Crystal; Space group; Theory; Enthalpy of formation [eV atom⁻¹]
Mo-Pd compound MoPd₃; I4/mmm, No. 139; SevenNet-0 (machine-learned potential); -0.14
Cr-Tl compound Cr₂Tl; I4/mmm, No. 139; r²SCAN; 0.79
BaSr₂Pb₃Se₅S; P1, No. 1; r²SCAN; -1.52
La₂NbVO₈ (lanthanum niobium vanadium oxide); I4̄m2, No. 119; r²SCAN; -3.37
Rh-Ir compound RhIr₂; P3̄m1, No. 164; HSE06; -0.02
AgGaP₂S₆; C2, No. 5; rVV10; -0.40
Au2InSn7; P1; HSE06; -0.02
Ti-Zn-Ga compound Ti₆ZnGa; Pm3̄, No. 200; r²SCAN; -0.24
ReCrB2; Amm2; RPA@r2SCAN; -0.33
Ca₄Zr₃O₁₀ (calcium zirconium oxide); I4/mmm, No. 139; PBEsol; -3.17
MgAl2Si2; P-3m1; r²SCAN; -0.03
LiRhSe₂ (lithium rhodium selenide); P3̄m1, No. 164; PBEsol; -0.76